{"formula": "W4Ni3", "sg": "P1", "case": "Ti substituting for W (site 2 of 4), 1 in 16", "xc": "HSE06", "energy of substitution [eV]": -0.7}
{"formula": "monoclinic Pb5SnTe6", "sg": "C2/m", "case": "(010) slab, t_film = 13.6 Å", "xc": "HSE06", "calculated E_gap [eV]": 1.1}